{"compound": "ZnTh(BO3)2", "space_group": "I-42d", "method": "r²SCAN", "E_f [eV per atom]": -2.8}